DFT results

clean Cu(111), ordered monolayer of the thiol C11H24S (R-SH → RS* + ½ H2, R = undecyl), grafting density 4.55 molecules/nm², 1 per simulation cell by rev-vdW-DF2 (remark: this kind of calculation missed its lab check; without the metal adatoms that real thiolates bind; such tilts were far too large) → chain tilt angle from the surface normal 38 degrees
bare Ru(0001), ordered monolayer of the alkyne C20H38 (R-C≡CH → RCC* + ½ H2, R = octadecyl), 3.97 molecules per nm², 1 per cell by rev-vdW-DF2 (remark: this kind of calculation missed its lab check; such tilts were far too large) → chain tilt angle from the surface normal 46 degrees
clean W(110), ordered monolayer of the carboxylic acid C9H18O2 (R-COOH → RCOO* + ½ H2, R = octyl), grafting density 4.72 molecules/nm², 1 per simulation cell by rev-vdW-DF2 (remark: this kind of calculation missed its lab check; such tilts were far too large) → chain tilt angle from the surface normal 35 degrees
α-Al2O3 (surface orientation (0001), no adsorbates), ordered monolayer of the thiol C6H6S (R-SH → RS* + H*, R = phenyl, H* on a surface anion), grafting density 2.56 molecules/nm², 1 per simulation cell by rev-vdW-DF2 (remark: this kind of calculation missed its lab check; such tilts were far too large) → chain tilt angle from the surface normal 80 degrees
clean monoclinic HfO2(001), ordered monolayer of the thiol C11H24OS (R-SH → RS* + H*, R = 11-hydroxyundecyl, H* on a surface anion), grafting density 3.79 molecules/nm², 1 per simulation cell by rev-vdW-DF2 (remark: this kind of calculation missed its lab check; such tilts were far too large) → chain tilt angle from the surface normal 49 degrees
clean Au(111), ordered monolayer of the carboxylic acid C19H38O2 (R-COOH → RCOO* + ½ H2, R = octadecyl), grafting density 4.58 molecules/nm², 1 per simulation cell by rev-vdW-DF2 (remark: this kind of calculation missed its lab check; such tilts were far too large; without the herringbone reconstruction) → chain tilt angle from the surface normal 38 degrees